Computed values

Y3GaO6 in Cmc2_1, #36, +2.4% uniaxial deformation along [100] / HSE06 hybrid DFT / atomic volume: 13 Å^3/atom